{"compound": "TiNbCo6", "space_group": "P4/mmm", "system": "under biaxial strain of -0.75% in the (001) plane", "method": "PET-OMat-S (machine-learned potential)", "strain energy per atom [meV/atom]": 1.107, "average in-plane stress (σxx + σyy)/2 (tensile > 0) [GPa]": -2.047}
{"compound": "SrI2 (strontium iodide)", "space_group": "Fm-3m", "system": "under biaxial strain of +3% in the (001) plane", "method": "SevenNet-0 (machine-learned potential)", "strain energy per atom [meV/atom]": 10.62, "average in-plane stress (σxx + σyy)/2 (tensile > 0) [GPa]": 1.228}
{"compound": "zinc blende ZnSe", "system": "under biaxial strain of -1.5% in the (001) plane", "method": "GGA-PBE", "strain energy per atom [meV/atom]": 2.696, "average in-plane stress (σxx + σyy)/2 (tensile > 0) [GPa]": -1.151}
{"compound": "Fe3Ni5", "space_group": "Pmm2", "system": "under biaxial strain of -0.5% in the (001) plane", "method": "PET-OMat-S (machine-learned potential)", "strain energy per atom [meV/atom]": 0.605, "average in-plane stress (σxx + σyy)/2 (tensile > 0) [GPa]": -1.760}